Compound & Space group & measured & Theory & Remark & ΔE$_{f}$ [eV/atom] \\
\hline
CaPtAl3 & I4mm & - & LDA & - & -0.71 \\
cubic GeTe & Fm-3m & GeTe (R3m): formation enthalpy -7.8 kcal/mol (298 K) & rVV10 & - & -0.10 \\
Sr2ZnNi3Si4N2 & C222 & - & PBEsol & - & -0.74 \\
LaPdGe & I41md & - & r²SCAN & - & -1.02 \\
tetragonal Al$_{3}$RhRu$_{4}$Ti$_{2}$ & P4mm & - & HSE06 & doubtful: it includes the strain energy of another functional's geometry & -1.04 \\
Zr2Si & P63/mmc & Zr2Si (CuAl2 type, I4/mcm): formation enthalpy -50 kcal/mol (298 K) & PBEsol & - & -0.67 \\
tetragonal Zn$_{2}$La$_{3}$Ge & P4/mmm & - & optB88-vdW & doubtful: it includes the strain energy of another functional's geometry & -0.46 \\
triclinic PbMg$_{2}$SiPAs$_{3}$ & P1 & - & PBEsol & - & -0.20 \\
monoclinic Pd$_{3}$CoFe$_{2}$ & P2/m & - & r²SCAN+rVV10 & - & -0.08 \\
cubic AuCu$_{4}$Hf & F-43m & - & PBEsol & - & -0.29 \\
rhombohedral Ga$_{3}$AlInCuO$_{8}$ & R3m & - & MACE-MPA-0 (machine-learned potential) & - & -1.94 \\
CdB2O4 & Cccm & - & PBEsol & - & -2.01 \\
orthorhombic Rh$_{2}$La$_{2}$Sb & Immm & - & r²SCAN & - & -0.99 \\
monoclinic Be$_{3}$MgH$_{4}$F$_{4}$ & C2 & - & r²SCAN+D3(BJ)-ATM & doubtful: it includes the strain energy of another functional's geometry & -1.76 \\
rhombohedral Hg$_{4}$STe$_{3}$ & R3m & - & optPBE-vdW & - & -0.06 \\
CsRbPdF4 & Pmmm & - & HSE06 & - & -2.31 \\